First-principles data

1L-InSe/1L-ZrNI
functional: r2SCAN+rVV10
binding energy Eb: 13.04 meV/Å^2
separation between the two sheets: 3.636 angstrom
dipole-induced potential step at the interface: 0.089 eV